First-principles data

When an O vacancy holding two H (charge +2) in amorphous InGaZnO4 (cooled at 270 K/ps) is calculated with DFT (r2SCAN) (remark: not checked against measurements; a learned potential made the glass; with the core hole its sign may differ; some sites include a lasting rearrangement of the glass), the 1σ of ΔEB(O 1s, initial state) over 8 sites, each averaged over O within 4 Å of the defect except hydroxyl O, referenced to those atoms without the defect is 0.10 eV.
When interstitial H (charge +1) in indium gallium oxide (amorphous, 2 In per 1 Ga) is calculated with DFT (r2SCAN) (remark: not checked against measurements; a learned potential made the glass; with the core hole its sign may differ; some sites include a lasting rearrangement of the glass), the 1σ of ΔEB(O 1s, initial state) over 33 sites, each averaged over O within 4 Å of the defect except hydroxyl O, referenced to those atoms without the defect is 0.07 eV.
When an O vacancy (charge +2) in amorphous In-Ga-Zn oxide (In:Ga:Zn = 1:3:6) is calculated with DFT (r2SCAN) (remark: not checked against measurements; a learned potential made the glass; with the core hole its sign may differ; some sites aren't minima in HSE06; most sites include a lasting rearrangement of the glass), the 1σ scatter in the initial-state O 1s XPS binding-energy shift among 37 sites, each averaged over the O within 4 Å of the defect, relative to the same atoms without it is 0.15 eV.
We ran DFT (r2SCAN) on an O vacancy holding one H (charge +1) in In-Ga-Zn oxide (amorphous, 5:1:3 metal atomic ratio) (remark: not checked against measurements; a learned potential made the glass; with the core hole its sign may differ; some sites aren't minima in HSE06; some sites include a lasting rearrangement of the glass) and found that its 1σ scatter in the initial-state O 1s XPS binding-energy shift among 18 sites, each averaged over the O within 4 Å of the defect, relative to the same atoms without it is 0.08 eV.